Computed values

## clean Ir(111) surface, surface Ir atom (bonded to 9 Ir, and to Al of the adsorbate; level with the adsorbate-free surface's top heavy atom; one of 2 alike) beside the adsorbed product of the step AlCl3 → AlCl2* + Cl*, at a coverage of 0.98/nm²
RPBE ΔSCF on r2SCAN+rVV10 geometries results
remark: its lab check passed, but had no case like this; the product may have lower forms
binding energy Eb of the iridium 4f7/2 level with respect to the Fermi energy after calibration to one experimental line: 60.31 eV
Ir 4f7/2 binding energy shift relative to the substrate peak: -0.50 eV